DFT results

crystal & system & method & remark & d(Hf–Cl) of the new bond in the product [angstrom] \\
\hline
aminated monoclinic HfO2(001), with 3.8 bridging NH2 and 3.8 bridging OH per nm² & etch step *Hf + *NH2 + HCl(g) + H2O(g) → *Hf-Cl + H2O(g) + NH3(g) (HCl turning NH2 into NH3, with H2O as the proton's relay), surface area of 1.06 nm² per cell & r2SCAN+rVV10 & the surface is metastable, as it has a lower form & 2.53 \\